| crystal | space group | case | theory | result |
|---|---|---|---|---|
| Al3 Mo1 Ni1 Pt1 | Amm2 | ε = +2.4% along [100], all other strain components zero | DFT-PBEsol | density of states within about 0.2 eV of the Fermi level 0.636 states/eV per atom; energy relative to the unstrained cell 5.046 meV/atom; uniaxial stress, positive in tension 5.233 GPa |
| Al2 Ga1 In3 P6 | P3m1 | - | DFT (LDA) | hole mass (harmonic mean over directions) 0.238 m_e; shear modulus (Hill average) 40.73 GPa; Young's modulus (Hill average) 104.2 GPa; elastic constant C11 138.7 GPa; elastic constant C12 50.25 GPa |